First-principles data

We ran a search for hops corrected in HSE06 (with a learned potential, which alone relaxed some or all structures) on FeNbO$_{4}$ [Pmma] (ion: O, by: vacancy, directions: 1) (remark: here with no correction for the supercell's size) and found that its HSE06 hybrid-functional diffusion barrier of oxygen vacancies along the easiest route is 0.07 eV.

We ran hybrid DFT (HSE06) on CaTiO$_{3}$ [R$\bar{3}$] and found that its calculated E$_{g}$^dir is 5.43 eV. Measurements on CaTiO3 (orthorhombic perovskite, Pnma) find a smallest direct gap of 3.5 eV (Gamma-Gamma, approximate).

When the (001) surface of YFeNiSi2 [I-4m2] is calculated with DFT (r2SCAN), the surface energy is 1.79 J/m2.

We ran DFT (r2SCAN) on Mn$_{3}$Fe$_{3}$SiBP [P$\bar{6}$] and found that its atomic volume is 11.0 Å³/atom.

When GaAlW$_{3}$O$_{12}$ [P2$_{1}$3] is calculated with DFT (r2SCAN), the atomic volume is 16.8 Å³/atom.

When the (112) surface of Ba4La2Cu4Ta2O17 [P4/mmm] is calculated with DFT (r2SCAN), the surface energy is 1.05 J/m2.

When HfTaN$_{3}$ [R$\bar{3}$] is calculated with DFT (r2SCAN), the formation energy per atom is -1.51 eV/atom.

When the (11$\bar{2}$1) surface of FeRuP [P$\bar{6}$2m] is calculated with DFT (r2SCAN), the surface energy is 1.66 J/m2.

We ran DFT (r2SCAN) on the (210) surface of ZnTiN$_{2}$ [Pna2$_{1}$] (remark: may be polar) and found that its surface energy is 1.86 J/m2.

We ran DFT (r2SCAN) on CoNbO$_{4}$ [I4$_{1}$md] and found that its net magnetic moment μ is 0.00 μB/atom.

We ran DFT (r2SCAN) on Aurivillius-phase PbBi$_{2}$Ta$_{2}$O$_{9}$ [Cmc2$_{1}$] (elements: metals) and found that its lowest antisite pair formation energy is 0.32 eV.

We ran r2SCAN+rVV10 on PdPS [Pbcn] and found that its G is 33 GPa and its Young modulus is 85 GPa.